DFT results

Hf2ZrS6 (C2/m, monoclinic), +3% biaxial strain in the (001) plane by PBE+D3(BJ) => a 19.32 angstrom, unit-cell parameter b 3.720 angstrom, lattice parameter c 5.668 angstrom, crystal density 5.223 g cm⁻³, mean nearest-neighbor separation 2.560 angstrom, shortest bond length from S to its first coordination sphere 2.556 angstrom
Gd3Pd6Ni2Ga (P63/mmc, hexagonal) by PBE+U => total magnetic moment per atom 1.79 μB per atom